Calculated properties

We ran r2SCAN+SOC on CaAu2GaAl (I-4m2) and found that its density of states within about 0.2 eV of the Fermi energy is 0.434 states/eV per atom. When ZrPtZn (Cmcm) is calculated with vdW-DF2, the density of states within about 0.2 eV of the Fermi energy is 0.558 states/eV per atom. When TaVN2 (Pmm2) is calculated with PBEsol, the density of states within about 0.2 eV of the Fermi energy is 0.098 states/eV per atom, the arithmetic mean of the Voigt and Reuss shear moduli is 255.2 GPa, the Hill Young's modulus EH is 615.0 GPa, the Voigt-Reuss-Hill Poisson ratio ν_VRH is 0.205, the polycrystalline longitudinal sound velocity is 7.809 km s⁻¹ and the shear sound speed (polycrystalline) is 4.756 km s⁻¹. We ran revTPSS on CaInGe (P3m1) (using the BaInGe cell parameters) and found that its density of states within about 0.2 eV of the Fermi energy is 0.515 states/eV per atom and its average band velocity magnitude at EF is 5.174 10⁵ m/s. We ran HISS+SOC on CuSn2 (Pnnm) (on the lattice of AuSn2) and found that its density of states within about 0.2 eV of the Fermi energy is 0.365 states/eV per atom. When Nb2Ag (I4/mmm) is calculated with HSE06, the density of states within about 0.2 eV of the Fermi energy is 0.505 states/eV per atom. When MgSb2 (Immm) is calculated with MVS, the density of states within about 0.2 eV of the Fermi energy is 0.340 states/eV per atom. When TaNb2W2Ti (Cmmm) is calculated with r2SCAN+SOC, the density of states within about 0.2 eV of the Fermi energy is 1.079 states/eV per atom.